Within PBEsol, rhombohedral GaAl3BP5 (R3m) is found to have a heat of formation of -0.34 eV per atom.
gamma-MoNi3 (biaxial ε∥ = +2.4%, (010) plane) was studied in LDA, where its electronic DOS in a window of about ±0.2 eV centered on the Fermi energy equals 0.682 states/eV per atom, its elastic strain energy equals 19.49 meV atom⁻¹ and its mean in-plane stress σ∥ (positive = tensile) equals 11.45 GPa.
Within r2SCAN+rVV10+SOC, monoclinic C6F4I2 (P21/c) (biaxial ε∥ = +2%, (001) plane) is found to have an orientationally averaged effective hole mass (harmonic average) of 1.842 m₀.
UCoGa5 (P4/mmm) was studied in LDA, where its electronic DOS in a window of about ±0.2 eV centered on the Fermi energy equals 0.622 states/eV per atom.
Within PBEsol+DMFT, CsNa2VSe4 (I-42m) is found to have a largest long-lived d-shell local moment in the paramagnetic state of 0.035 μB and a highest instantaneous on-site magnetic moment of the d electrons of 1.718 μB.
Within PET-OMat-S (machine-learned potential), Sc4Ni (I4/m) is found to have a V/N of 21.2 Å³/atom.
Within GW (G₀W₀@PBE), monoclinic Sc2In2P3F3 (C2) (-3% uniaxial strain parallel to [010]) is found to have a calculated electronic band gap of 1.13 eV.
trigonal ordered Si0.5Ge0.5 (P3m1) was studied in GW (G₀W₀@HSE06), where its calculated smallest direct gap equals 1.571 eV.